Calculated properties

RPBE on rescaled rev-vdW-DF2 geometries run on outward diffusion of N at the Si-terminated tetragonal MoSi2(112) surface, the most weakly bound atom of an adsorbed layer of 4.8 N atoms/nm² (4 per cell), with the others left on the surface, from its most stable site 2.15 to 4.3 Å deep to that up to 2.15 Å deep (remark: not checked against measurements; not the effective barrier, as the route passes a lower minimum that would trap the atom) finished: energy of the saddle point relative to the starting site, without zero-point energy = 0.52 eV